formula; case; theory; remark; result
a free-standing (110) film of 8 cation layers cut from polar orthorhombic (Pca21) Hf0.5Zr0.5O2; polar axis c, Hf and Zr in alternate planes, at +3% biaxial strain, bare; r2SCAN+rVV10; not checked against measurements; "polar displacement ratio u_mid/u_bulk (mid-film component along u_bulk) 99 %; abs. IP polar displacement, cations vs. anions, film center 0.251 Å; magnitude of the out-of-plane cation–anion polar displacement at the film center 0.000 Å"
fluorine-on-oxygen substitutional defect in amorphous indium-gallium-zinc oxide (In:Ga:Zn molar ratio of 1:3:6); where the removed O had bonds to Ga (1.85 Å), Zn (1.96 and 2.05 Å) and In (2.63 Å); HSE06; "a learned potential made the glass; not checked against measurements; one site in one model"; (-/+) thermodynamic transition level below the conduction band edge -0.41 eV